Calculated properties

crystal, system, theory, remark, orders of magnitude by which uptake on W(110) is faster than on Si3N4 at 250 °C, orders of magnitude by which uptake on W(110) is faster than on Si3N4 at 400 °C, orders of magnitude by which uptake on W(110) is faster than on Si3N4 at 550 °C
"clean W(110) vs. a-Si3N4, σ(NH2) = 4.3 nm⁻², σ(NH) = 4.3 nm⁻²", "initial uptake of TaCl5 after the inhibitor (dimethylamino)trimethylsilane (100 Pa; a full layer wherever it stays), precursor gas at 10 Pa", transition-state theory on r²SCAN+rVV10 (no better than guessing on published processes), "this method missed its lab check on sticking probabilities; first steps on ideal surfaces, not a film's selectivity; one patch of a glass that a learned potential made; the slab has a lower form; this approach missed its lab check on selectivity; uptake on W(110) is rough", -0.1, -0.6, -1.1